RhSi [Pnma], Ca on Rh's site; r²SCAN; Bader charge on Ca: 1.21 e; magnetic moment on the Ca atom: 0 Bohr magnetons; V_rel: 13.1 Å³; minimum Ca-Si distance: 2.64 angstrom; minimum Ca-Rh distance: 2.81 angstrom
ZrC (zirconium carbide) [Fm-3m], tensile axis ∥ [110], all other σij = 0; r²SCAN (remark: past the first instability in r2SCAN); transverse strain perpendicular to the loading direction and to [001] at 15% tensile strain: -2.0 %; transverse strain perpendicular to the loading direction and to [001] at 17.5% tensile strain: -2.1 %; transverse strain perpendicular to the loading direction and to [001] at 20% tensile strain: -2.3 %; transverse strain perpendicular to the loading direction and to [001] at 22.5% tensile strain: -2.4 %; transverse strain perpendicular to the loading direction and to [001] at 25% tensile strain: -2.5 %; transverse strain perpendicular to the loading direction and to [001] at 27.5% tensile strain: -2.7 %
amorphous Ga2O3, Ga atom (with a share of the trapped electrons; neighbours O at 1.91, 1.91 and 1.94 Å; nearest metal Ga at 2.45 Å; 1.66 Å from the defect) at an O vacancy holding one H (charge -1; as H on metal; the missing O was bonded to 3 Ga; nearest metals Ga at 1.5 Å, Ga at 1.7 Å, Ga at 2.0 Å, Ga at 3.1 Å and Ga at 3.3 Å); LAK ΔSCF on r2SCAN geometries (remark: not checked against measurements; a learned potential made the glass; metals trap two of the electrons; without the cell's charged background, about 0.2 eV higher per unit of positive charge); Ga 2p core-level shift (CLS) from the mean Ga binding energy in the pristine film: -0.73 eV
carbon dangling bond back-bonded to three silicon atoms near the interface of Al2O3 with the (0001) face of 4H-SiC, 0.9 Å into the 4H-SiC from interface 2, the C face, (000-1), of 4H-SiC against Al2O3, total charge 0, reaction: C-H → bare C + H on a nearby anion; RPBE (remark: one path at one site in one model; a higher saddle may be missing; the same calculation in HSE06 missed its lab check); forward activation energy: 3.65 eV; reverse barrier: 0.84 eV
decomposition of *IrH(PF3)4 to *IrH(PF3)3 and *PF3 on NH-modified Ir(111) (NH coverage 5.6 nm⁻²), simulation cell of 1.61 nm² in the surface plane; harmonic transition-state theory on rev-vdW-DF2 (remark: this method missed its lab check on clean surfaces' barriers; the layer has a lower arrangement that the search missed; the barrier may be too high, as the path starts above the reactants' lowest state; the layer rearranges into a higher form than its reference, and a lower one may exist; the search may have missed a lower arrangement of the layer; a lower path, on which other bonds change too, may exist; only an estimate, as no saddle converged; may be too fast, as any rise to the separated fragments isn't counted); log10 of the rate constant of the forward reaction in s⁻¹ at 200 °C: 3.9; log10 of the rate constant of the forward reaction in s⁻¹ at 300 °C: 5.1; log10 of the rate constant of the forward reaction in s⁻¹ at 400 °C: 6.0; common logarithm of the reaction probability per surface collision from the gas phase at 300 °C, layer blocking not included: -6.5
reaction Ni(cyclo[C(CHCH3)CHCHCHCH])(EtCp)* → Ni(EtCp)* + cyclo[C(CHCH3)CHCHCHCH]* on Al-terminated Ni2Al3(10-11); optB88-vdW//rev-vdW-DF2 (remark: the same calculation in rev-vdW-DF2 missed its lab check); ETS − EIS, with the adsorbed reactant as initial state: 0.32 eV
MgCl2(10-14), ligand transfer Cl* + HI → I* + HCl, which hands I to a top Mg atom (originally bonded to 5 Cl), 1.56 nm² cell; r2SCAN+rVV10; new iodine–magnesium bond length in the product: 2.76 angstrom
diamond(100)-(2×1):H (one H on each dimer atom) with 1.0 HCl/nm² adsorbed, lateral cell area of 1.01 nm²; r2SCAN+rVV10 (remark: a rebuilt layer, which a real surface needn't reach; this method missed its lab check on level shifts); shift of the vacuum level from the unmodified surface, relative to the potential deep in the slab: 0.36 eV